Calculated properties

According to r²SCAN+rVV10, a neutral vacancy on the tin sublattice in intermetallic RbPtSn2 in Cmcm, no. 63 has a change of the net moment by a vacancy of 0.00 μB.